Simulation summary

Q: What does GW (G0W0 from r²SCAN) give for BaSn3O4 [P-62c, #190]?
A: The calculated lowest direct bandgap is 3.11 eV, the quasiparticle weight at the valence band maximum is 0.77, the Z factor at the conduction band edge is 0.80, the calculated SOC-corrected band gap is 3.10 eV and the calculated smallest direct gap including spin–orbit coupling (SOC) is 3.10 eV.

Task: estimate the hybrid DFT (HSE06) result for HfTe3O8 [Ia-3].
Answer: calculated lowest direct bandgap 5.23 eV, calculated SOC-corrected band gap 5.08 eV and calculated smallest direct gap including spin–orbit coupling (SOC) 5.08 eV

Q: What does hybrid DFT (HSE06) give for ABW-type RbAlSiO4?
A: The calculated lowest direct bandgap is 6.25 eV and the calculated SOC-corrected band gap is 6.25 eV.

Q: What does hybrid DFT (HSE06) give for Ag2PbF4 [I41/amd, #141]?
A: The calculated lowest direct bandgap is 4.02 eV, the calculated SOC-corrected band gap is 3.81 eV and the calculated smallest direct gap including spin–orbit coupling (SOC) is 3.89 eV.

Q: What does hybrid DFT (HSE06) give for ordered Hg0.5Zn0.5O [R-3m, #166]?
A: The calculated lowest direct bandgap is 2.32 eV, the calculated SOC-corrected band gap is 2.29 eV and the calculated smallest direct gap including spin–orbit coupling (SOC) is 2.36 eV.

Task: estimate the hybrid DFT (HSE06) result for K2Cu3P4O12F4 [P21/c, #14].
Answer: calculated lowest direct bandgap 4.06 eV

Task: estimate the hybrid DFT (HSE06) result for RbEr2Cu3Se5 [Cmcm, #63] (remark: 4f levels left out).
Answer: calculated lowest direct bandgap 2.24 eV

Task: estimate the hybrid DFT (HSE06) result for K3Tm3US8 [R-3m, #166] (remark: 4f levels left out).
Answer: calculated lowest direct bandgap 2.79 eV

Q: What does r²SCAN+rVV10 give for Rb2NaNp3S8 [Pc, #7]?
A: The calculated lowest direct bandgap is 0.61 eV and the calculated SOC-corrected band gap is 0.51 eV.

Q: What does hybrid DFT (HSE06) give for Ra2Yb(BO3)2 [C2/m, #12]?
A: The calculated lowest direct bandgap is 1.65 eV, the calculated SOC-corrected band gap is 1.06 eV and the calculated smallest direct gap including spin–orbit coupling (SOC) is 1.08 eV.

Task: estimate the hybrid DFT (HSE06) result for PrHo3S6 [P21/m, #11] (remark: 4f levels left out).
Answer: calculated lowest direct bandgap 1.79 eV

Task: estimate the hybrid DFT (HSE06) result for Tl2TbDyS4 [P2/m, #10] (remark: 4f levels left out).
Answer: calculated lowest direct bandgap 2.34 eV, calculated SOC-corrected band gap 1.94 eV and calculated smallest direct gap including spin–orbit coupling (SOC) 2.32 eV

Task: estimate the hybrid DFT (HSE06) result for ScP3O9 [Cc, #9].
Answer: calculated lowest direct bandgap 7.41 eV and calculated SOC-corrected band gap 7.33 eV

Q: What does hybrid DFT (HSE06) give for K2SrMgBr6 [P21/c]?
A: The calculated lowest direct bandgap is 5.62 eV, the calculated SOC-corrected band gap is 5.45 eV and the calculated smallest direct gap including spin–orbit coupling (SOC) is 5.45 eV.

Task: estimate the hybrid DFT (HSE06) result for Li2(OH)Cl [Pnma, #62].
Answer: calculated lowest direct bandgap 6.89 eV and calculated SOC-corrected band gap 6.89 eV

Task: estimate the hybrid DFT (HSE06) result for LaGa3SnS7 [P21/c].
Answer: calculated lowest direct bandgap 3.04 eV, calculated SOC-corrected band gap 3.02 eV and calculated smallest direct gap including spin–orbit coupling (SOC) 3.02 eV